DFT results

trigonal La3YO6 (P3m1, No. 156), neutral point defect O_i, 30-atom cell | HSE06@PBE | calculated widest band gap in the vicinity of the Fermi level: 5.448 eV | calculated occupied-unoccupied gap: 5.448 eV
BeZnO2 (P3m1), In substituting for Zn (site 2 of 3), 11.1% In | PBE0 (remark: doubtful: the moment doesn't fit the electron count, so bands are partly filled on this k-mesh) | calculated widest band gap in the vicinity of the Fermi level: 1.368 eV | calculated occupied-unoccupied gap: 0.000 eV | total spin moment ms of the cell: 0.556 Bohr magnetons | largest local spin magnetic moment μ_spin: 0.080 Bohr magnetons
W4SSe7 (Pm), neutral Se vacancy (site 3 of 7), 24-atom cell | HSE06@PBE | calculated widest band gap in the vicinity of the Fermi level: 0.917 eV | calculated occupied-unoccupied gap: 0.917 eV
GeSi3O8 (Cmmm), neutral Si vacancy (site 1 of 2), 24-atom cell | r²SCAN0 | calculated widest band gap in the vicinity of the Fermi level: 3.457 eV | calculated occupied-unoccupied gap: 1.891 eV | total spin moment ms of the cell: 4 Bohr magnetons | largest local spin magnetic moment μ_spin: 0.704 Bohr magnetons
monoclinic CuCrO2 (C2/m, No. 12) | DFT-r2SCAN | calculated widest band gap in the vicinity of the Fermi level: 1.866 eV | calculated occupied-unoccupied gap: 1.866 eV [measured: CuCrO2 (R-3m): band gap 3.2 eV]
cubic ordered ZnTe0.25Se0.75 (P-43m, No. 215), neutral point defect v_Te, 32-atom cell | mBJ | calculated widest band gap in the vicinity of the Fermi level: 2.042 eV | calculated occupied-unoccupied gap: 2.042 eV
B1 AgCl, point defect Hg_Ag, 6.25% Hg | DFT-PBE | calculated widest band gap in the vicinity of the Fermi level: 0.237 eV | calculated occupied-unoccupied gap: 0.000 eV [measured: undoped AgCl (rock-salt, Fm-3m): band gap 3.2 eV (300 K, indirect)]
triclinic Ga6AlAs6Sb (P1, No. 1), neutral point defect Al_Ga (site 1 of 6), 28-atom cell | HSE06+D3(BJ) | calculated widest band gap in the vicinity of the Fermi level: 1.295 eV | calculated occupied-unoccupied gap: 1.295 eV
monoclinic GeC3O8 (C2, No. 5) | HSE06@PBE | calculated widest band gap in the vicinity of the Fermi level: 6.310 eV | calculated occupied-unoccupied gap: 6.310 eV
hexagonal Pb6SiO8 (P63mc, No. 186) | HSE06@PBE | calculated widest band gap in the vicinity of the Fermi level: 3.232 eV | calculated occupied-unoccupied gap: 3.232 eV
TiSiC2 (Cm), Sb substituting for Si (site 4 of 5), 20% Sb | DFT-PBE (remark: doubtful: the moment doesn't fit the electron count, so bands are partly filled on this k-mesh) | calculated widest band gap in the vicinity of the Fermi level: 0.708 eV | calculated occupied-unoccupied gap: 0.000 eV
tetragonal Ag2AlGaTe4 (I-4, No. 82) | rSCAN | calculated widest band gap in the vicinity of the Fermi level: 1.111 eV | calculated occupied-unoccupied gap: 1.111 eV
triclinic SiO2 (P-1, No. 2), neutral point defect O_i, 36-atom cell | DFT (LDA) | calculated widest band gap in the vicinity of the Fermi level: 4.328 eV | calculated occupied-unoccupied gap: 4.328 eV [measured: undoped SiO2 (quartz, P3121): band gap 9.0 eV (approximate)]
orthorhombic ordered Ge0.5Si0.5O2 (Cmmm, No. 65), neutral point defect Ge_Si, 48-atom cell | HSE06@PBE | calculated widest band gap in the vicinity of the Fermi level: 4.977 eV | calculated occupied-unoccupied gap: 4.977 eV
β-SiC, neutral point defect C_Si, 54-atom cell | AM05 | calculated widest band gap in the vicinity of the Fermi level: 1.209 eV | calculated occupied-unoccupied gap: 1.209 eV [measured: undoped SiC (3C, F-43m): band gap 2.39 eV]
rhombohedral ScAl5N6 (R3, No. 146) | DFT-HSE06 | calculated widest band gap in the vicinity of the Fermi level: 5.226 eV | calculated occupied-unoccupied gap: 5.226 eV